Simulation summary

Formula  Symmetry  System  Method  Result  lab value
vanadium germanide (V5Ge3)  P63/mcm, #193  -  r2SCAN+rVV10  computed band gap 0.00 eV  V5Ge3 (I4/mcm): band gap = 0 eV (metallic, no gap)
BaNd2S4  Pnma  -  r2SCAN+rVV10  D_calc 4.91 g/cm3; energy above the convex hull of competing phases -25 meV per atom  density = 4.83 g/cm³ (CaFe2O4 type, X-ray density)
ordered Mg0.5Cd0.5O  R-3m, #166  -  HSE06  computed band gap 2.96 eV  -
CaPrSi3  Cmcm  (001) surface  r2SCAN  E_surf 0.75 J/m^2  -
GeSe2  I-42d  -  HSE06  computed band gap 2.56 eV  GeSe2 (amorphous): optical gap = 2.24 eV (298 K, approximate)
sodium zinc indium telluride (NaZn2InTe4)  I-42m, #121  -  HSEsol  magnetic moment per atom 0.00 μB per atom  -
BiGaTeO6  P312  -  PBEsol  formation energy per atom -1.42 eV per atom  -
lanthanum iridium sulfide (La5IrS4)  I4/m, #87  (310) surface  r2SCAN  E_surf 0.65 J/m^2  -